DFT results

## FeNi2Au (space group P4/nmm)
DFT (r2SCAN) results
remark: the magnetic order is undecided
net magnetic moment: 1.1 μB/atom

## CoBr2 (space group I-42d)
r2SCAN+rVV10 results
net magnetic moment: 0.0 μB/atom

## Cs2CuGaCl6 (space group Fm-3m)
HSEsol results
net magnetic moment: 0.0 μB/atom

## GdCu2AlCr8S16 (space group P-4m2)
DFT (r2SCAN) results
net magnetic moment: 0.0 μB/atom